Computed values

## Sc4MgC2Se (P-6m2)
r²SCAN results
mean Bader basin volume V_Bader of Sc: 11.6 Å³
mean Bader basin volume V_Bader of Mg: 34.9 Å³
mean Bader basin volume V_Bader of C: 19.1 Å³
mean Bader basin volume V_Bader of Se: 25.4 Å³

## hafnium titanium indium carbide HfTi3In2C2 (P3m1)
r²SCAN results
mean Bader basin volume V_Bader of Hf: 14.0 Å³
mean Bader basin volume V_Bader of Ti: 10.3 Å³
mean Bader basin volume V_Bader of In: 26.4 Å³
mean Bader basin volume V_Bader of C: 13.9 Å³

## intermetallic Rb3CdSn4 (Pmmn)
r²SCAN results
mean Bader basin volume V_Bader of Rb: 33.5 Å³
mean Bader basin volume V_Bader of Cd: 31.9 Å³
mean Bader basin volume V_Bader of Sn: 47.8 Å³

## manganese titanium telluride MnTiTe4 (P2/m)
r²SCAN+rVV10 results
mean Bader basin volume V_Bader of Mn: 12.3 Å³
mean Bader basin volume V_Bader of Ti: 10.9 Å³
mean Bader basin volume V_Bader of Te: 35.0 Å³

## Ti2TaW6 (C2/m)
r²SCAN results
mean Bader basin volume V_Bader of Ti: 9.8 Å³
mean Bader basin volume V_Bader of Ta: 15.7 Å³
mean Bader basin volume V_Bader of W: 18.2 Å³

## calcium iridium nitride Ca3IrN3 (Cmcm)
r²SCAN results
mean Bader basin volume V_Bader of Ca: 12.6 Å³
mean Bader basin volume V_Bader of Ir: 23.8 Å³
mean Bader basin volume V_Bader of N: 15.7 Å³

## Cs5RbBi2 (P-6m2)
r²SCAN+rVV10 results
mean Bader basin volume V_Bader of Cs: 46.6 Å³
mean Bader basin volume V_Bader of Rb: 36.6 Å³
mean Bader basin volume V_Bader of Bi: 78.5 Å³

## RaPb2(CO3)2F2 (R-3m)
r²SCAN+rVV10 results
mean Bader basin volume V_Bader of Ra: 26.3 Å³
mean Bader basin volume V_Bader of Pb: 19.9 Å³
mean Bader basin volume V_Bader of C: 3.0 Å³
mean Bader basin volume V_Bader of O: 13.3 Å³
mean Bader basin volume V_Bader of F: 15.1 Å³

## NaNb6O15F (Amm2)
r²SCAN results
mean Bader basin volume V_Bader of Na: 9.1 Å³
mean Bader basin volume V_Bader of Nb: 9.1 Å³
mean Bader basin volume V_Bader of O: 14.6 Å³
mean Bader basin volume V_Bader of F: 11.9 Å³

## intermetallic In4GaBi (Immm)
r²SCAN results
mean Bader basin volume V_Bader of In: 27.5 Å³
mean Bader basin volume V_Bader of Ga: 19.8 Å³
mean Bader basin volume V_Bader of Bi: 34.4 Å³

## SrScIr4 (F-43m)
r²SCAN results
mean Bader basin volume V_Bader of Sr: 15.0 Å³
mean Bader basin volume V_Bader of Sc: 11.3 Å³
mean Bader basin volume V_Bader of Ir: 20.1 Å³

## SrCaSn2 (P4/mmm)
r²SCAN results
mean Bader basin volume V_Bader of Sr: 20.1 Å³
mean Bader basin volume V_Bader of Ca: 15.9 Å³
mean Bader basin volume V_Bader of Sn: 41.8 Å³

## ZnRu(NH3)4(NO)(OH)Cl4 (Cmc21)
r²SCAN+rVV10 results
mean Bader basin volume V_Bader of Zn: 12.1 Å³
mean Bader basin volume V_Bader of Ru: 11.7 Å³
mean Bader basin volume V_Bader of O: 16.0 Å³
mean Bader basin volume V_Bader of N: 13.3 Å³
mean Bader basin volume V_Bader of H: 3.1 Å³
mean Bader basin volume V_Bader of Cl: 31.9 Å³

## potassium copper fluoride K2CuF8 (C2/m)
r²SCAN results
mean Bader basin volume V_Bader of K: 20.3 Å³
mean Bader basin volume V_Bader of Cu: 6.4 Å³
mean Bader basin volume V_Bader of F: 14.9 Å³

## C2H3N5O2 (P212121)
r²SCAN+rVV10 results
mean Bader basin volume V_Bader of C: 7.9 Å³
mean Bader basin volume V_Bader of H: 3.5 Å³
mean Bader basin volume V_Bader of O: 15.2 Å³
mean Bader basin volume V_Bader of N: 10.8 Å³

## intermetallic V5Cr4Ru (P4/mmm)
r²SCAN results
mean Bader basin volume V_Bader of V: 11.0 Å³
mean Bader basin volume V_Bader of Cr: 13.8 Å³
mean Bader basin volume V_Bader of Ru: 17.9 Å³

## C13H24ClNO (P-1)
r²SCAN+rVV10 results
mean Bader basin volume V_Bader of C: 9.7 Å³
mean Bader basin volume V_Bader of H: 5.8 Å³
mean Bader basin volume V_Bader of O: 19.3 Å³
mean Bader basin volume V_Bader of N: 7.2 Å³
mean Bader basin volume V_Bader of Cl: 34.6 Å³

## Pd2Ag2Au7 (Immm)
r²SCAN results
mean Bader basin volume V_Bader of Pd: 16.2 Å³
mean Bader basin volume V_Bader of Ag: 15.0 Å³
mean Bader basin volume V_Bader of Au: 19.1 Å³

## C14H18N2S6 (P-1)
r²SCAN+rVV10 results
mean Bader basin volume V_Bader of C: 8.8 Å³
mean Bader basin volume V_Bader of H: 6.4 Å³
mean Bader basin volume V_Bader of N: 10.3 Å³
mean Bader basin volume V_Bader of S: 27.2 Å³

## C20H32O2Si4 (P-1)
r²SCAN+rVV10 results
mean Bader basin volume V_Bader of H: 7.2 Å³
mean Bader basin volume V_Bader of Si: 4.0 Å³
mean Bader basin volume V_Bader of C: 13.2 Å³
mean Bader basin volume V_Bader of O: 18.7 Å³

## strontium magnesium arsenide Sr3Mg2As4 (C2/m)
r²SCAN+rVV10 results
mean Bader basin volume V_Bader of Sr: 20.0 Å³
mean Bader basin volume V_Bader of Mg: 6.9 Å³
mean Bader basin volume V_Bader of As: 40.6 Å³

## intermetallic MnCoRh6 (P4/mmm)
r²SCAN results
mean Bader basin volume V_Bader of Mn: 9.7 Å³
mean Bader basin volume V_Bader of Co: 10.1 Å³
mean Bader basin volume V_Bader of Rh: 14.6 Å³

## CaSe2 (C2/c)
r²SCAN+rVV10 results
mean Bader basin volume V_Bader of Ca: 14.0 Å³
mean Bader basin volume V_Bader of Se: 31.2 Å³

## scandium chromium fluoride ScCrF5 (P21/c)
r²SCAN+U results
mean Bader basin volume V_Bader of Sc: 8.1 Å³
mean Bader basin volume V_Bader of Cr: 12.4 Å³
mean Bader basin volume V_Bader of F: 16.2 Å³

## AgMn2GeTe4 (I-42m)
r²SCAN+rVV10 results
mean Bader basin volume V_Bader of Ag: 25.3 Å³
mean Bader basin volume V_Bader of Mn: 17.3 Å³
mean Bader basin volume V_Bader of Ge: 22.8 Å³
mean Bader basin volume V_Bader of Te: 41.8 Å³

## calcium silver fluoride CaAg2F8 (P4/mcc)
r²SCAN results
mean Bader basin volume V_Bader of Ag: 14.2 Å³
mean Bader basin volume V_Bader of Ca: 11.3 Å³
mean Bader basin volume V_Bader of F: 14.8 Å³

## K3AuSe2 (R-3c)
r²SCAN+rVV10 results
mean Bader basin volume V_Bader of K: 23.6 Å³
mean Bader basin volume V_Bader of Au: 38.5 Å³
mean Bader basin volume V_Bader of Se: 45.7 Å³

## intermetallic TaRh5Ga4 (P4/mmm)
r²SCAN results
mean Bader basin volume V_Bader of Ta: 14.2 Å³
mean Bader basin volume V_Bader of Rh: 16.5 Å³
mean Bader basin volume V_Bader of Ga: 10.7 Å³

## AgNbS3 (P-1)
r²SCAN+rVV10 results
mean Bader basin volume V_Bader of Ag: 18.7 Å³
mean Bader basin volume V_Bader of Nb: 11.8 Å³
mean Bader basin volume V_Bader of S: 21.6 Å³

## intermetallic Ni4Al11 (P-1)
r²SCAN results
mean Bader basin volume V_Bader of Ni: 24.4 Å³
mean Bader basin volume V_Bader of Al: 9.9 Å³

## CsAuPuSe3 (Cmcm)
r²SCAN+rVV10 results
mean Bader basin volume V_Bader of Cs: 36.5 Å³
mean Bader basin volume V_Bader of Au: 23.8 Å³
mean Bader basin volume V_Bader of Pu: 19.7 Å³
mean Bader basin volume V_Bader of Se: 32.4 Å³

## manganese indium bromide MnIn5Br8 (R3m)
r²SCAN+U+rVV10 results
mean Bader basin volume V_Bader of Mn: 14.8 Å³
mean Bader basin volume V_Bader of In: 29.1 Å³
mean Bader basin volume V_Bader of Br: 40.1 Å³